Calculated properties

formula, space group, case, method, remark, result
bixbyite indium(III) oxide, "Ia-3, cubic", "Ag at the In position, 24d site, 6-fold O coordination, mean distance 2.19 Å", DFT-r2SCAN, -, "nearest-neighbor Ag-O distance (charge state -1) 2.12 Å; Ag displacement from the ideal lattice site, charge state -1 0.11 Å"
a-SiO2 (4.1 OH/nm²), -, "C atom (in C8H11O2Si; bonded to 2 C and Si) of the adsorbed product of the step O-H* + SiPh(OMe)3 → O-SiPh(OMe)2* + MeOH, coverage 0.69 × 10¹⁴ cm⁻²", r2SCAN ΔSCF on r2SCAN+rVV10 geometries, "not checked against measurements; one small patch, and a learned potential made the glass; the surface is metastable, as it has a lower form; the product may have lower forms", core-level C 1s binding-energy shift (relative to C bonded to 2 C and Si in gaseous SiPh(OMe)3) -0.04 eV; initial-state part of the C 1s shift (relative to C bonded to 2 C and Si in gaseous SiPh(OMe)3) 0.59 eV; final-state (screening) part of the C 1s shift (relative to C bonded to 2 C and Si in gaseous SiPh(OMe)3) -0.63 eV
wurtzite Al0.83Sc0.17N doped with 12.5% La on the cation sites, -, "σ = 0, single SQS configuration, Al34Sc8La6N48", DFT-r2SCAN, -, open-circuit longitudinal sound velocity along the c axis 8.21 km/s
"a-InGaZnO4 (low density, 4.75 g/cc)", -, O atom (of those within 4 Å) whose 1s level changes most at an O vacancy holding one H (charge -1; with two electrons trapped on metals), HSE06 ΔSCF on r2SCAN geometries, not checked against measurements; a learned potential made the glass; some sites may ionize in a larger cell; some sites aren't minima in HSE06; some sites include a lasting rearrangement of the glass; most sites are probably less stable than at charge +1, O 1s ΔBE spread (1σ over 24 sites) 0.43 eV